{"formula": "BiTaO4", "sg": "Cm", "case": "(010) surface, 7.9 Å film", "xc": "PET-OMAD-S (machine-learned potential)", "surface energy γ [J/m^2]": 0.52}
{"formula": "orthorhombic MoCS (010)", "sg": "Cmc2_1", "case": "t_film = 20.2 Å", "xc": "PET-OMat-S (machine-learned potential)", "surface energy γ [J/m^2]": 0.45}
{"formula": "MgPd5Ag4", "sg": "P4/mmm", "case": "(101) surface, 6.2 Å film", "xc": "r2SCAN+rVV10", "surface energy γ [J/m^2]": 1.77}
{"formula": "CoPd4Al5", "sg": "P4/mmm", "case": "(110) surface, 8.5 Å film", "xc": "HSE06", "remark": "doubtful: it includes the strain energy of another functional's geometry", "surface energy γ [J/m^2]": 1.41}
{"formula": "tetragonal Ti5AuIn4 (101)", "sg": "P4/mmm", "case": "t_film = 11.7 Å", "xc": "r2SCAN+SOC", "remark": "doubtful: it includes the strain energy of another functional's geometry", "surface energy γ [J/m^2]": 1.67}
{"formula": "tetragonal YCo2Si2 (100)", "sg": "I4/mmm", "case": "t_film = 7.7 Å", "xc": "PBEsol", "surface energy γ [J/m^2]": 2.38}
{"formula": "tetragonal Na4UO5 (001)", "sg": "I4/m", "case": "t_film = 9.2 Å", "xc": "HSE06", "surface energy γ [J/m^2]": 0.52}
{"formula": "Ti2Ni3Cu", "sg": "P-3m1", "case": "(11-20) surface, 8.3 Å film", "xc": "r2SCAN+rVV10", "surface energy γ [J/m^2]": 2.24}
{"formula": "tetragonal Cu8Sn (001)", "sg": "I4/mmm", "case": "t_film = 7.4 Å", "xc": "PBEsol", "surface energy γ [J/m^2]": 1.48}
{"formula": "orthorhombic Ca2IrPdZn (100)", "sg": "Imm2", "case": "t_film = 4.2 Å", "xc": "HSE06", "remark": "doubtful: it includes the strain energy of another functional's geometry", "surface energy γ [J/m^2]": 1.03}
{"formula": "hexagonal Y3PtIn3Sn2 (10-10)", "sg": "P-62m", "case": "t_film = 6.5 Å", "xc": "optPBE-vdW", "remark": "doubtful: it includes the strain energy of another functional's geometry", "surface energy γ [J/m^2]": 0.78}
{"formula": "tetragonal Heusler MnRh2Sb (100)", "case": "t_film = 6.1 Å", "xc": "r2SCAN", "surface energy γ [J/m^2]": 1.49}
{"formula": "CsCl-type LaAg", "sg": "Pm-3m", "case": "(110) surface, 13.3 Å film", "xc": "PBEsol", "surface energy γ [J/m^2]": 0.85}
{"formula": "tetragonal Pt2PdNi6 (100)", "sg": "P4_2/mnm", "case": "t_film = 3.8 Å", "xc": "PET-OMat-S (machine-learned potential)", "surface energy γ [J/m^2]": 2.20}
{"formula": "orthorhombic Zr4N (110)", "sg": "Cmce", "case": "t_film = 5.6 Å", "xc": "PET-OMat-S (machine-learned potential)", "surface energy γ [J/m^2]": 1.83}
{"formula": "LaZnPO", "sg": "P4/nmm", "case": "(100) surface, 12.0 Å film", "xc": "HSE06", "surface energy γ [J/m^2]": 0.93}
{"formula": "hexagonal ScAgGa (10-10)", "sg": "P-62m", "case": "t_film = 19.2 Å", "xc": "MACE-MPA-0 (machine-learned potential)", "surface energy γ [J/m^2]": 1.17}
{"formula": "hcp Co (0001)", "sg": "P6_3/mmc", "case": "t_film = 9.9 Å", "xc": "LDA (VWN)", "remark": "doubtful: it includes the strain energy of another functional's geometry", "surface energy γ [J/m^2]": 2.78, "observed": "Co (β (HCP), P63/mmc): mean surface energy = 2.1 J/m²"}
{"formula": "tetragonal Au4Cu4In (100)", "sg": "I4/m", "case": "t_film = 12.1 Å", "xc": "r2SCAN", "surface energy γ [J/m^2]": 1.14}
{"formula": "FrYO2", "sg": "P63/mmc", "case": "(11-20) surface, 3.5 Å film", "xc": "PBEsol", "surface energy γ [J/m^2]": 0.47}
{"formula": "Sc2Ti2Sn2O", "sg": "I4/mmm", "case": "(100) surface, 10.3 Å film", "xc": "r2SCAN", "surface energy γ [J/m^2]": 1.44}
{"formula": "tetragonal SrIr2As2 (100)", "sg": "I4/mmm", "case": "t_film = 6.1 Å", "xc": "PET-OMat-S (machine-learned potential)", "surface energy γ [J/m^2]": 0.92}
{"formula": "monoclinic Sc2CuGe2 (010)", "sg": "C2/m", "case": "t_film = 4.0 Å", "xc": "MACE-MPA-0 (machine-learned potential)", "surface energy γ [J/m^2]": 1.30}
{"formula": "tetragonal Ti3Mo2Al (110)", "sg": "P4/mmm", "case": "t_film = 9.1 Å", "xc": "optB88-vdW", "remark": "doubtful: it includes the strain energy of another functional's geometry", "surface energy γ [J/m^2]": 2.27}
{"formula": "In5AsSb4", "sg": "R-3m", "case": "(11-20) surface, 4.2 Å film", "xc": "HSE06", "remark": "doubtful: it includes the strain energy of another functional's geometry", "surface energy γ [J/m^2]": 0.23}
{"formula": "Ga2AlPAs2", "sg": "Imm2", "case": "(010) surface, 11.9 Å film", "xc": "PET-OMat-S (machine-learned potential)", "surface energy γ [J/m^2]": 0.56}
{"formula": "monoclinic TaAu5 (100)", "sg": "C2/m", "case": "t_film = 17.9 Å", "xc": "EAM (force field)", "surface energy γ [J/m^2]": 0.72}
{"formula": "Ca3Ir4Sn4", "sg": "I-43m", "case": "(001) surface, 8.0 Å film", "xc": "HSEsol", "remark": "doubtful: it includes the strain energy of another functional's geometry", "surface energy γ [J/m^2]": 1.54}
{"formula": "trigonal Ni2AgCuIn2 (11-20)", "sg": "P3m1", "case": "t_film = 4.3 Å", "xc": "PBEsol", "surface energy γ [J/m^2]": 1.06}
{"formula": "tetragonal AgZnPO4 (100)", "sg": "I-4", "case": "t_film = 7.7 Å", "xc": "r2SCAN", "surface energy γ [J/m^2]": 0.64}
{"formula": "tetragonal Mg3Y2Sc (110)", "sg": "P4/mmm", "case": "t_film = 5.2 Å", "xc": "r2SCAN", "surface energy γ [J/m^2]": 1.02}
{"formula": "rhombohedral NiB4 (11-20)", "sg": "R-3m", "case": "t_film = 10.1 Å", "xc": "LDA", "remark": "doubtful: it includes the strain energy of another functional's geometry", "surface energy γ [J/m^2]": 2.62}